formula	case	theory	remark	core-level Zr 3d5/2 binding-energy shift (relative to the substrate's own line) [eV]
bare monoclinic-phase ZrO₂ (1̄11) substrate	surface Zr atom (bonded to 6 O, and to Cl of the adsorbate; 0.9 Å below the adsorbate-free surface's top heavy atom; one of 2 alike) beside intact adsorbed SiCl4, adsorbate coverage of 0.75 per nm²	PBEsol ΔSCF on r2SCAN+rVV10 geometries	its lab check passed, but had no case like this; at best metastable, as a reacted form is lower; less sure for a transition metal in a compound	0.07